bare amorphous InGaZnO4, B atom (in BCl2; bonded to 2 Cl, and to O of the surface) of reacted BCl3 (split into BCl2 (on O and Zn) and Cl (on Ga)), coverage 0.86 per nm² | r²SCAN on r²SCAN+rVV10 geometries (remark: one small patch, and a learned potential made the glass; other products may be lower) | B Bader charge (ground state) 2.15 e | B Bader charge (core-hole state, incl. hole charge) 1.25 e | change in adsorbate Bader electron population from the ground state to the core-hole state (overestimates electron transfer) 0.57
amorphous InGaO_x (In/Ga = 1/2), In atom (neighbours O at 2.07, 2.10, 2.16, 2.21, 2.41 and 2.47 Å; nearest metal Ga at 2.88 Å; 4.02 Å from the defect) at an O vacancy (charge +1; the missing O was bonded to 1 In and 2 Ga; nearest metals Ga at 1.7 Å, In at 2.1 Å, Ga at 2.5 Å, In at 3.1 Å and Ga at 3.6 Å) | r2SCAN meta-GGA (remark: a learned potential made the glass; this form is never the stable one in HSE06) | s-projected atomic spin population (PAW sphere) 0.004 electrons | on-site p spin magnetisation within the PAW radius 0.001 electrons | d component of the site-projected spin magnetisation (PAW sphere) 0.000 electrons
reaction TaH3Cp2* + H* → TaH2Cp2* + H2* on Si-terminated TaSi2(10-12) | r²SCAN+rVV10//rev-vdW-DF2 (remark: this method puts whole depositions too far uphill) | reaction energy E_rxn, non-interacting separate adsorbates -0.19 eV
calcium monosilicide (#63), Si-site vacancy | DFT (PBEsol) (remark: the same calculation in r2SCAN missed its lab check on diffusion in compounds; a lower path may exist) | migration barrier along the a axis 3.50 eV | activation energy for diffusion along a (formation + migration), stoichiometric crystal at 300 °C 5.08 eV | migration energy along the b axis 3.50 eV | E_f + Em for diffusion along [010], stoichiometric crystal at 300 °C 5.08 eV